pristine β-Ga2O3(010), surface Ga atom (bonded to 3 O, and to O of the adsorbate; 0.2 Å below the adsorbate-free surface's top heavy atom; one of 2 alike) beside intact adsorbed Mo(CO)6, adsorbate coverage of 0.73 per nm²
functional: PBEsol ΔSCF on r²SCAN+rVV10 geometries
remark: its lab check passed, but had no case like this; the surface is metastable, as it has a lower form
ΔEB(Ga 2p3/2) relative to the substrate line: 0.01 eV

hydroxylated m-ZrO2(-111) slab with 4.5 bridge-bonded OH per nm² of surface, Ga atom (bonded to 3 C, and to O of the surface) of intact adsorbed GaMe3, adsorbate coverage of 0.75 per nm²
functional: PBEsol ΔSCF on r²SCAN+rVV10 geometries
remark: not checked against measurements; a bond of the surface opens
ΔEB(Ga 2p3/2) with Ga bonded to 3 C in gas-phase GaMe3 as zero: -2.50 eV

bare GaN(10-10), Ga atom (bonded to 3 C, and to N of the surface) of intact adsorbed GaMe3, coverage 1.01 per nm²
functional: PBEsol ΔSCF on r²SCAN+rVV10 geometries
remark: its lab check passed, but had no case like this; at best metastable, as a reacted form is lower
ΔEB(Ga 2p3/2) relative to the substrate line: -0.68 eV

hydroxylated cubic bixbyite In2O3(111) (3.4 bridging OH/nm²), Ga atom (in C4H10Ga; bonded to 2 C, and to 2 O of the surface) of the adsorbed product of the step O-H* + GaEt3 → O-GaEt2* + C2H6, adsorbate coverage of 0.56 per nm²
functional: HSE06 ΔSCF on r²SCAN+rVV10 geometries
remark: not checked against measurements; the product may have lower forms
Ga 2p3/2 core-level shift (CLS) vs. gas-phase TEGa Ga bonded to 3 C: -1.83 eV